| compound | space group | case | method | remark | result |
|---|---|---|---|---|---|
| V6Ni7 | R-3m | - | GGA-PBEsol | - | density of states within about 0.4 eV of the Fermi level 1.241 states/eV per atom; spin polarisation near the Fermi level 1.62 %; largest spin moment on one atom 0.930 μB |
| LaMnGe (lanthanum manganese germanide) | P4/nmm, no. 129 | In_{Ge} defect, 1 in 8 | GGA-PBEsol | - | substitution energy 1.51 eV |
| La4Cu2O (lanthanum copper oxide) | I4/mmm, no. 139 | V_{La} (q = 0) defect (next to 1 Cu and 1 O), 35-atom cell | GGA-PBEsol | - | density of states within about 0.4 eV of the Fermi level 0.856 states/eV per atom |
| intermetallic Ni4Ag3In3 | P-3m1, no. 164 | V_{Ag} (q = 0) defect (11-fold site), 30-atom cell | r²SCAN | - | density of states within about 0.4 eV of the Fermi level 0.578 states/eV per atom |
| D019 WIr3 | - | Ag_{W} defect, 1 in 6 | vdW-DF-cx | - | density of states within about 0.4 eV of the Fermi level 0.584 states/eV per atom |
| Pt2Si3 (platinum silicide) | P63/mmc, no. 194 | Ni_{Pt} defect, 1 in 16 | r²SCAN | - | substitution energy 0.46 eV |
| Ru7SSi8 | P1 | close pair | PET-MAD-S 1.6 (machine-learned potential) | doubtful: a label or description may not fit the structure that was computed | interaction energy of the pair (negative for attraction) -0.259 eV |
| chalcopyrite zinc tin arsenide | - | Si_{Sn} defect, 1 in 8 | r²SCAN+SOC | - | substitution energy 0.11 eV |
| Ti2Sn3Se10 | C2/m | sheet, 2 layers | MS1 | - | work function 5.92 eV |
| intermetallic WFePt2 | P4/mmm, no. 123 | (110) surface, 7.7 Å film | r²SCAN+rVV10 | doubtful: it includes the strain energy of another functional's geometry | surface energy 3.05 J/m² |
| intermetallic FeIr2Pd | R-3m, no. 166 | (11-20) surface, 6.7 Å film | r²SCAN | - | theoretical band gap 0.00 eV |
| Ga3B2NP4 | R3m | (11-20) surface, 5.2 Å film | HSE06 | - | electron affinity 5.13 eV |
| BaOsFeO6 (barium osmium iron oxide) | P312, no. 149 | (11-20) surface, 7.6 Å film | GGA-PBEsol | - | net moment 0.52 μB per atom |
| LiEuPSe4 | Ama2, no. 40 | Li_{P} (q = 0) defect, 28-atom cell | r²SCAN | - | density of states within about 0.4 eV of the Fermi level 0.651 states/eV per atom; spin polarisation near the Fermi level 83.81 %; net spin moment of the cell 26 μB; largest spin moment on one atom 6.674 μB |
| Hf2SeTe3 | Pm | sheet, 3 layers | HSE06+D3(BJ) | doubtful | theoretical smallest direct gap 0.217 eV |
| intermetallic NbIrNiZn | I-4m2, no. 119 | - | HSE06 | doubtful: the average over energy may be far from the value at the Fermi level itself, and can even change the other way | density of states within about 0.4 eV of the Fermi level 0.279 states/eV per atom |